When TiTaPb2O6 in Fm-3m, No. 225 is calculated with r2SCAN (remark: doubtful: it includes the strain energy of another functional's geometry), the heat of formation is -2.45 eV atom⁻¹. We ran PBEsol on ordered CdSe0.5S0.5 in P63mc, No. 186 and found that its heat of formation is -0.58 eV atom⁻¹.